{"compound": "α-Ta5Si3", "space_group": "I4/mcm", "system": "dilute Ag solute", "method": "DFT-r2SCAN", "heat of solution of Ag [eV]": 1.65, "heat of solution of Ag at saturation [eV]": 1.65, "change of volume by one atom of Ag [Å³]": 1.0}
{"compound": "Ti8CN4", "space_group": "P-4m2", "system": "dilute Ag solute", "method": "DFT-r2SCAN", "heat of solution of Ag [eV]": 2.40, "heat of solution of Ag at saturation [eV]": 2.40, "change of volume by one atom of Ag [Å³]": 3.4}